formula	theory	remark	energy penalty for substitutional occupancy by Mo relative to its most stable state there [eV]	energy of the Mo–vacancy complex on Ru sites above the most stable Mo configuration there [eV]
molybdenum diffusion along the (10-12)[1-210] symmetric tilt grain boundary in hexagonal close-packed ruthenium	GGA-PBEsol	the same calculation in r2SCAN missed its lab check	0.00	1.76